{"compound": "ScHfAl", "space_group": "P6₃/mmc, No. 194", "method": "the learned potential PET-MAD", "ΔE from this crystal to the lowest-energy alternative found by structure search [meV per atom]": 19}